When Ag3CuBr8 [R-3m] (at 4 GPa) is calculated with OFR2, the reflectance at 589 nm is 29.83 %, the refractive index at 589 nm is 1.276, the extinction coefficient at 589 nm is 1.447, the refractive index at 193 nm is 2.434 and the extinction coefficient at 193 nm is 0.805. We ran r2SCAN on Nb2Co3Zn2 [R-3m] (without spin polarization) and found that its reflectance at 589 nm is 50.23 %, its refractive index at 589 nm is 3.891, its extinction coefficient at 589 nm is 2.712, its refractive index at 193 nm is 1.105 and its extinction coefficient at 193 nm is 2.524.